Al2CaTe4 [#97], (100) facet, 4.0 Å slab by r²SCAN -> surface energy γ 0.18 J/m²
SrLaCuSe3 [P21/m], (010) surface, 10.3 Å film by r²SCAN -> surface energy γ 0.73 J/m²
Ru2TaTi3 [#123], (110) facet, 6.5 Å slab by r²SCAN -> surface energy γ 2.55 J/m²
Pt3Au2Cu4 [C2/m], (001) surface, 15.6 Å film by EAM (force field) -> surface energy γ 2.75 J/m²
Ni2Pt4Fe3 [#12], (100) facet, 3.9 Å slab by AM05 (remark: doubtful: it includes the strain energy of another functional's geometry) -> surface energy γ 2.63 J/m²
PtRu [#187], (11-20) facet, 8.2 Å slab by GGA-PBEsol -> surface energy γ 2.71 J/m²
CaBa4F10 [#87], (101) facet, 10.2 Å slab by HSE -> surface energy γ 0.50 J/m²
Al2In2PSb3 [#8], (010) facet, 8.7 Å slab by r²SCAN -> surface energy γ 0.55 J/m²